We ran a mean-field microkinetic model on optB88-vdW//rev-vdW-DF2 (worse than guessing on published processes) on thermal ALD of Ir on Ir(111) from IrH(PF3)4, then NH3, then H2 (doses: 10 Pa for 2 s then 100 Pa for 10 s then 100 Pa for 10 s, with 5 s purges) (remark: this model missed its lab check; near this end, growth that counts as self-limited may still rise with the dose) and found that its onset temperature of the ALD window in a scan from 50 to 400 °C is 250 °C and its highest temperature of the ALD window, scanned from 50 to 400 °C is 275 °C.
When plasma-free ALD of Rh metal on Rh(111) with [RhCl(CO)2]2 and H2O2 (doses: 10 Pa for 2 s then 100 Pa for 10 s, with 5 s purges) is calculated with a mean-field microkinetic model on rev-vdW-DF2 (worse than guessing on published processes) (remark: this model missed its lab check; the model has no sink for the precursor's carbon, so any that stays limits growth; rests on which adsorbates are assumed to crowd each other; the film may be impure; near this end, growth may be false, as it's under a layer whose volatility is assumed), the onset temperature of the ALD window in a scan from 50 to 400 °C is 150 °C.
We ran a mean-field microkinetic model on r2SCAN+rVV10//rev-vdW-DF2 (worse than guessing on published processes) on the thermal ALD recipe for Ru on Ru(0001) that doses Ru(COD)(CO)3, O2 and H2 in that order (doses: 10 Pa for 2 s then 100 Pa for 10 s then 100 Pa for 10 s, with 5 s purges, cod: 1,5-cyclooctadiene) (remark: this model missed its lab check; the model has no sink for the precursor's carbon, so any that stays limits growth) and found that its onset temperature of the ALD window in a scan from 50 to 400 °C is 325 °C.